Simulation summary

orthorhombic perovskite LaYO3; DFT-r2SCAN; formation enthalpy -3.76 eV per atom
FeAu(CN)3 (P-1); DFT-r2SCAN; density ρ 3.95 g/cm^3; E_hull (compound itself excluded from the hull) 450 meV atom⁻¹; cohesive energy per atom 5.25 eV per atom
cesium sodium indium antimonide (Cs2NaInSb2) (Ibam); r2SCAN+rVV10; formation enthalpy -0.65 eV per atom
cesium aluminum fluoride (CsAlF4) (I41/a); r2SCAN+rVV10; calculated band gap 7.85 eV
Pt2Be (Cmcm); DFT-PBEsol; calculated band gap 0.00 eV
francium fluoride (FrF) (Pm-3m); r2SCAN+U; formation enthalpy -2.68 eV per atom
EuMg2N2 (P-3m1); DFT-PBE; formation enthalpy -0.74 eV per atom
tantalum vanadium carbide (Ta3VC4) (I4/mmm); DFT-r2SCAN; formation enthalpy -0.64 eV per atom
BOF (Pmc21); DFT-HSE06; calculated smallest direct band-gap energy E_g,dir 8.49 eV
thallium bromide (TlBr) (R-3); r2SCAN+rVV10; formation enthalpy -0.91 eV per atom; vs experimental value: TlBr (Pm-3m): formation enthalpy = -41.5 kcal/mol (298 K)
hexagonal TiB2; DFT-r2SCAN; density ρ 4.52 g/cm^3; E_hull (compound itself excluded from the hull) -258 meV atom⁻¹; cohesive energy per atom 6.80 eV per atom; electronic density of states at the Fermi level N(E_F) 0.12 per eV per atom; vs experimental value: density = 4.5 g/cm³ (whisker), cohesive energy = 1860 kJ/mol
aluminum phosphide (AlP) (P42/mnm); DFT-HSE06; calculated band gap 2.52 eV; vs experimental value: AlP (F-43m): band gap = 2.45 eV (300 K, indirect)
Sb2Te2Se (R3m); r2SCAN+D4; density ρ 6.16 g/cm^3; E_hull (compound itself excluded from the hull) 21 meV atom⁻¹
RbPt4Sb2 (Cmmm); r2SCAN+rVV10; net magnetic moment μ 0.00 Bohr magnetons per atom
CsCl-type TiRu; DFT-PBE; density ρ 8.45 g/cm^3; E_hull (compound itself excluded from the hull) -513 meV atom⁻¹; cohesive energy per atom 6.77 eV per atom; electronic density of states at the Fermi level N(E_F) 0.26 per eV per atom
gadolinium platinum boride (Gd2Pt12B5) (P1); DFT-r2SCAN; E_hull (compound itself excluded from the hull) 22 meV atom⁻¹